At the AM05 level, chromium mononitride (CrN) (P6_3mc, no. 186) (using the MoN cell parameters) (remark: doubtful) shows a density of electronic states g(E) within roughly 0.4 eV on either side of the Fermi level of 0.771 states/eV per atom. At the PET-OMAD-S (machine-learned potential) level, ordered Al0.5In0.5N (Pmma, no. 51) (remark: doubtful: it includes the strain energy of another functional's geometry) shows a formation energy of -0.2 eV atom⁻¹. At the GGA-PBEsol level, Cs4Au6S5 (P31m, no. 157) shows a calculated lowest direct band-gap energy E_dir of 2.229 eV. According to GGA-PBEsol, Hf2GeSiO8 (Pm, no. 6) (shear strain of +1.5% between the [001] and [010] directions) has an E_strain of 0.930 meV per atom and a tangential stress of 1.894 GPa. At the r²SCAN level, CaO2 (I4/mmm) shows a cell volume per atom of 12 A^3/atom. At the PBEsol+D3(BJ) level, β-silicon nitride shows a calculated lowest direct band-gap energy E_dir of 4.245 eV. As measured, Si3N4 (γ, spinel, Fd-3m) has a band gap of 5.05 eV. At the PBEsol+U level, SrMnF4 (I4/mcm) shows a largest on-site spin moment of 4.727 Bohr magnetons. At the GGA-PBE level, Co2NiPt (I4/mmm, no. 139) shows a net magnetization of 1.1 μ_B/atom.